vdW-DF-C09 run on ordered ZrS1.5Se0.5 [P3m1, no. 156] finished: electron effective mass = 0.62 m0
GGA-PBE run on ordered W0.5Mo0.5Si2 [C2/m, no. 12], -1.5% biaxial strain in the (001) plane finished: density of states N(E) averaged over approximately E_F ± 0.2 eV = 0.086 states/eV per atom
PET-OMat-S (machine-learned potential) run on La2FeSnO6 [Fm-3m, no. 225], at 10 GPa finished: average volume per atom = 12.4 Å^3/atom
GGA-PBEsol run on CoNiTi2O6 [R3, no. 146] finished: average volume per atom = 9.9 Å^3/atom
GGA-PBEsol run on ordered AlAs0.5Sb0.5 [Cm, no. 8], Cm order with 44% unlike pairs finished: formation enthalpy = -0.24 eV atom⁻¹
MACE-MPA-0 (machine-learned potential) run on Mo3Fe3Ga2 [R-3m, no. 166] finished: Voigt–Reuss–Hill shear modulus = 53.01 GPa, E_Hill = 145.5 GPa, stiffness matrix element C11 = 283.6 GPa, stiffness matrix element C12 = 135.5 GPa, stiffness matrix element C13 = 129.0 GPa, stiffness matrix element C33 = 365.3 GPa
AM05 run on Rb12IClBr10 [C2/m, no. 12], at 1.5 GPa finished: electron effective mass = 0.32 m0
GGA-PBEsol run on ordered Ge1.5Si1.5N4 [C2, no. 5], -2% uniaxial strain along [001] finished: electron effective mass = 0.39 m0
GGA-PBEsol run on ordered Mg0.5Cd0.5Se [R3m, no. 160] finished: lowest optical-branch frequency at the BZ center (negative for an imaginary mode) = 42.39 cm-1
DFT-LDA run on cubic barium zirconate [Pm-3m, no. 221] finished: lowest optical-branch frequency at the BZ center (negative for an imaginary mode) = 101.0 cm-1, relative permittivity ε_r (electronic contribution, averaged over directions) = 4.923 [experimental value: electronic permittivity 4]
rev-vdW-DF2 run on Nb3MoSe8 [Pmm2, no. 25], +3% biaxial strain in the (010) plane finished: longest Mo–X distance (X = first-shell neighbor) = 2.584 Å, (010) out-of-plane strain = -1.462 %
GLLB-SC run on ordered AlP0.25As0.75 [Cm, no. 8], -1.5% biaxial strain in the (001) plane finished: theoretical min. direct gap = 2.958 eV
GGA-PBE run on Ba2Sr2Sn3Si5 [Cm, no. 8], -2% biaxial strain in the (001) plane finished: average volume per atom = 28.5 Å^3/atom
GGA-PBE run on Sr2TiSnO6 [I4/m, no. 87], at 4 GPa (remark: without LO-TO splitting) finished: maximum zone-center phonon frequency (no LO-TO splitting) = 781 cm-1
r2SCAN+D3(BJ) run on PtSeS [P3m1], -1.5% biaxial strain in the (0001) plane finished: energy relative to the unstrained structure = 5.433 meV atom⁻¹, ⟨σ_∥⟩ (tension positive) = -2.914 GPa
GGA-PBE run on Li8WO6 [R-3, no. 148] (remark: doubtful) finished: density of states N(E) averaged over approximately E_F ± 0.4 eV = 0.448 states/eV per atom